DFT results

formula & case & theory & remark & result \\
\hline
bare TiN(100) slab & reaction Mo(MeCp)(CO)2(NO) → O* + C8H7MoNO2* (Mo(MeCp)(CO)2(NO) = dicarbonyl(methylcyclopentadienyl)(nitrosyl)molybdenum) at a full inhibitor layer of bis(dimethylamino)dimethylsilane (bound by SiMe2(NMe2)2 → SiC4H12N* + C2H6N*; 1.1 per nm²), less one molecule per cell,, 1.78 nm² slab cell, gas phase at 10 Pa & transition-state theory on optB88-vdW//r²SCAN+rVV10 & not checked against measurements; an unconfirmed saddle; its electronic state is in doubt; with estimated vibrations & log10(net TOF / s⁻¹) at 150 °C, without competing reactions 4.2; log10(net TOF / s⁻¹) at 250 °C, without competing reactions 4.1; log10(net TOF / s⁻¹) at 350 °C, without competing reactions 3.9 \\
a-Al$_2$O$_3$ (7.2 OH/nm²) & reaction [C2H5O]* + Ru(EtCp)2 → EtCp* + [C2H5O]Ru(EtCp) (Ru(EtCp)2 = bis(ethylcyclopentadienyl)ruthenium) at a full inhibitor layer of ethanol (bound by EtOH + OH* → C2H5O* + H2O; 5.4 per nm²), less one molecule per cell,, 1.11 nm² slab cell, gas phase at 10 Pa & transition-state theory on optB88-vdW//r²SCAN+rVV10 & not checked against measurements; a higher saddle may lie on the way; from a constrained structure, not a true saddle; one patch of a glass that a learned potential made; the products lie above the transition state; the slab has a lower form; with estimated vibrations & log10(net TOF / s⁻¹) at 150 °C, without competing reactions -38.7; log10(net TOF / s⁻¹) at 250 °C, without competing reactions -31.7; log10(net TOF / s⁻¹) at 350 °C, without competing reactions -27.0 \\
a-Si$_3$N$_4$ slab terminated by NH$_2$ (4.3 nm⁻²) and NH (4.3 nm⁻²) & reaction NH2* + Hacac → acac* + NH3 (Hacac = acetylacetone (enol)), 1.16 nm² slab cell, gas phase at 10 Pa & transition-state theory on ωB97M-V//r²SCAN+rVV10 & r2SCAN+rVV10 missed its lab check on sticking probabilities; a higher saddle may lie on the way; an upper limit; its edge-sharing tetrahedra may be unusually reactive; one patch of a glass that a learned potential made; the slab has a lower form & log10(net TOF / s⁻¹) at 150 °C, without competing reactions -4.1; log10(net TOF / s⁻¹) at 250 °C, without competing reactions -3.6; log10(net TOF / s⁻¹) at 350 °C, without competing reactions -3.3; log10(net TOF / s⁻¹) at 450 °C, without competing reactions -3.1 \\
bare Ru(0001) & reaction toluidine → C7H8N* + H* (by N-H scission; toluidine = p-toluidine), 1.01 nm² cell, gas at 10 Pa & transition-state theory on rev-vdW-DF2//r²SCAN+rVV10 & this method missed its lab check on sticking probabilities; assumes that the H is carried off; with estimated vibrations & log10(net TOF / s⁻¹) at 150 °C, without competing reactions 4.2; log10(net TOF / s⁻¹) at 250 °C, without competing reactions 4.3; log10(net TOF / s⁻¹) at 350 °C, without competing reactions 4.3; log10(net TOF / s⁻¹) at 450 °C, without competing reactions 4.3 \\
bare W(110) & reaction Zr(NMe2)4 → C8H23N4Zr* + H* (by C-H scission; Zr(NMe2)4 = tetrakis(dimethylamido)zirconium) at a full inhibitor layer of aniline (bound by aniline → C6H6N* + ½ H2; 2.0 per nm²), less one molecule per cell,, 1.48 nm² cell, gas at 10 Pa & transition-state theory on optB88-vdW//r²SCAN+rVV10 & not checked against measurements; from a constrained structure, not a true saddle; with estimated vibrations & log10(net TOF / s⁻¹) at 150 °C, without competing reactions 4.2; log10(net TOF / s⁻¹) at 250 °C, without competing reactions 4.1; log10(net TOF / s⁻¹) at 350 °C, without competing reactions 4.1 \\
a-HfO$_2$ (6.7 OH/nm²) & reaction C5HF6O2* + H* → Hhfac at a full inhibitor layer of hexafluoroacetylacetone (enol) (bound by Hhfac + OH* → C5HO2F6* + H2O; 2.5 per nm²), cell footprint 1.19 nm² & transition-state theory on rev-vdW-DF2//r²SCAN+rVV10 & r2SCAN+rVV10 missed its lab check on layers' densities and losses; one patch of a glass that a learned potential made & log10(net TOF / s⁻¹) at 150 °C, without competing reactions -5.3; log10(net TOF / s⁻¹) at 250 °C, without competing reactions -1.7; log10(net TOF / s⁻¹) at 350 °C, without competing reactions 0.7; log10(net TOF / s⁻¹) at 450 °C, without competing reactions 2.4 \\
hydroxylated m-ZrO$_2$(-111) with 4.5 × 10¹⁴ bridging OH/cm² & reaction Ru(tmm)(CO)3 → Ru(tmm)(CO)2* + CO (Ru(tmm)(CO)3 = tricarbonyl(trimethylenemethane)ruthenium) at a full inhibitor layer of butanethiol (bound by BuSH + OH* → C4H9S* + H2O; 3.0 per nm²), 1.33 nm² slab cell, gas phase at 10 Pa & transition-state theory on r²SCAN+rVV10 & not checked against measurements; a spectator ligand has slipped on or left its metal; an unconfirmed saddle; the separated products may be too high; with estimated vibrations & log10(net TOF / s⁻¹) at 150 °C, without competing reactions -14.9; log10(net TOF / s⁻¹) at 250 °C, without competing reactions -12.0; log10(net TOF / s⁻¹) at 350 °C, without competing reactions -10.1 \\
bare Cu(111) & reaction Si(nPr)Cl3 → Si(nPr)Cl2* + Cl* (Si(nPr)Cl3 = trichloro(propyl)silane), 0.88 nm² cell, gas at 10 Pa & transition-state theory on rev-vdW-DF2//r²SCAN+rVV10 & this method missed its lab check on sticking probabilities; the product can fall back, so it assumes a further step that takes 1 s & log10(net TOF / s⁻¹) at 150 °C, without competing reactions -5.1; log10(net TOF / s⁻¹) at 250 °C, without competing reactions -4.3; log10(net TOF / s⁻¹) at 350 °C, without competing reactions -4.7; log10(net TOF / s⁻¹) at 450 °C, without competing reactions -5.7 \\
Si(100)-(2×1):H with one H per dimer atom & reaction GeH4 → GeH3* + H* (opening one of the surface's Si-Si bonds), 1.18 nm² slab cell, gas phase at 10 Pa & transition-state theory on rev-vdW-DF2//r²SCAN+rVV10 & this method missed its lab check on sticking probabilities & log10(net TOF / s⁻¹) at 150 °C, without competing reactions -21.3; log10(net TOF / s⁻¹) at 250 °C, without competing reactions -16.8; log10(net TOF / s⁻¹) at 350 °C, without competing reactions -13.7; log10(net TOF / s⁻¹) at 450 °C, without competing reactions -11.4 \\
clean (110) facet of Mo & reaction [C4H4N]* + MoCl5 → Cl* + [C4H4N]MoCl4* at a full inhibitor layer of pyrrole (bound by pyrrole → C4H4N* + ½ H2; 4.6 per nm²), 1.54 nm² slab cell, gas phase at 10 Pa & transition-state theory on r²SCAN+rVV10 & not checked against measurements; an unconfirmed saddle; each molecule is taken to wait as the bound ion; the adsorbed precursor is ionized, so this holds only at about one per cell; the product can fall back, so it assumes a further step that takes 1 s; with estimated vibrations & log10(net TOF / s⁻¹) at 250 °C, without competing reactions -6.5; log10(net TOF / s⁻¹) at 400 °C, without competing reactions -5.3; log10(net TOF / s⁻¹) at 550 °C, without competing reactions -4.7 \\
methyl-terminated amorphous SiO$_2$ with residual OH (2.8 Si-CH$_3$ and 1.4 OH per nm²), a model of SiOCH & reaction O-H* + PH2(tBu) → O-PH(tBu)* + H2 (PH2(tBu) = (tert-butyl)phosphine), 1.45 nm² slab cell, gas phase at 10 Pa & transition-state theory on ωB97M-V//r²SCAN+rVV10 & r2SCAN+rVV10 missed its lab check on sticking probabilities; one patch of a glass that a learned potential made; the slab may have a lower form; with estimated vibrations & log10(net TOF / s⁻¹) at 150 °C, without competing reactions -29.8; log10(net TOF / s⁻¹) at 250 °C, without competing reactions -24.4; log10(net TOF / s⁻¹) at 350 °C, without competing reactions -20.7; log10(net TOF / s⁻¹) at 450 °C, without competing reactions -18.0 \\
OH-terminated a-MoO$_3$ (4.1 OH/nm²) as a model for molybdenum native oxide & reaction C3H9Si* + H2O → C3H10OSi + H* at a full inhibitor layer of (dimethylamino)trimethylsilane (bound by SiMe3(NMe2) + H* → SiC3H9* + C2H7N; 2.7 per nm²), 1.46 nm² slab cell, gas phase at 10 Pa & transition-state theory on ωB97M-V//r²SCAN+rVV10 & r2SCAN+rVV10 missed its lab check on layers' densities and losses; an approximate top, which may be no true saddle; one patch of a glass that a learned potential made; the loss may only thin the layer; with estimated vibrations & log10(net TOF / s⁻¹) at 150 °C, without competing reactions -9.9; log10(net TOF / s⁻¹) at 250 °C, without competing reactions -7.9; log10(net TOF / s⁻¹) at 350 °C, without competing reactions -6.5; log10(net TOF / s⁻¹) at 450 °C, without competing reactions -5.5 \\